Computed values

According to PBEsol on r²SCAN geometries, V substituting for W in amorphous W₅₀Si₂₀N₃₀ (sample mean, one value per site) (remark: not checked against measurements; a learned potential made the glass; other atoms move most in some hops; sites were chosen for an easy hop of the host's atom) has a jump barrier into an adjacent tungsten vacancy of 1.38 eV. At the r2SCAN level, Ge_W in a-W₃₉Si₂₃N₃₈ (sample mean, one value per site) (remark: not checked against measurements; a learned potential made the glass; other atoms move most in some hops; some hops don't start from their lowest state; some hops end in hardly any well; sites were chosen for an easy hop of the host's atom) shows a jump barrier into an adjacent tungsten vacancy of 0.67 eV.